| Formula | Symmetry | Method | Absorption of a small sphere in water (400 to 700 nm) [μm²/μm³] | Absorption of a small sphere in water (700 to 1350 nm) [μm²/μm³] |
|---|---|---|---|---|
| Rh2GaB2 | I4/mmm | DFT (r2SCAN) | 12 | 9.4 |
| orthorhombic Mg6Pd2Bi | Immm | DFT (r2SCAN) | 19 | 3.4 |
| V5Si2P | I4/mcm | DFT (r2SCAN) | 15 | 5.6 |
| ZrPtSi3 | P2/m | DFT (r2SCAN) | 12 | 4.8 |
| YbAgSn | P-6m2 | DFT (r2SCAN) | 16 | 4.3 |
| rhombohedral Ca2Pd3Sn2 | R3m | DFT (r2SCAN) | 29 | 8.9 |
| Ba2PtAg3 | Fmmm | DFT (r2SCAN) | 22 | 8.2 |
| tetragonal CoIrAl2 | P4/mmm | DFT (r2SCAN) | 16 | 7.0 |
| PdCuSn4 | I4/mcm | DFT (r2SCAN) | 9.7 | 2.5 |
| monoclinic HfCu3Si2 | C2/m | DFT (r2SCAN) | 13 | 6.0 |
| tetragonal SrPd2As2 | I4/mmm | DFT (r2SCAN) | 28 | 6.5 |
| monoclinic Ca3Cu3Ga | C2/m | DFT (r2SCAN) | 31 | 5.1 |
| tetragonal YRe4B4 | P42/nmc | DFT (r2SCAN) | 15 | 4.8 |
| tetragonal MoRh3Ga2 | P4/mmm | DFT (r2SCAN) | 11 | 3.7 |
| tetragonal YZrAu4 | P4/mmm | DFT (r2SCAN) | 15 | 5.1 |
| tetragonal Ba2Sr4As3F2 | I4/mmm | r2SCAN+rVV10 | 7.2 | 5.6 |